DFT results

CCdSc2 (P63/mmc) by r2SCAN => volume 18.4 Å³ per atom
SrDy2O4 (Pnma) by PBE0 => volume 14.6 Å³ per atom
TmBiO3 (R3c) by PBE0 => volume 15.7 Å³ per atom
BrTb (R-3m) by r2SCAN+D4 => volume 30.8 Å³ per atom